DFT-PBEsol run on In3GaTe4, free-standing 2D crystal finished: electron effective mass m* = 0.18 m_0